Simulation summary

compound, space group, system, method, "near-Fermi-level density of states (DOS, window half-width ≈ 0.4 eV) [states/eV per atom]"
triclinic Ba5Sr4Ca4, P-1, "magnesium substituting for strontium (MgSr), 1 out of 8", r²SCAN+SOC, 1.326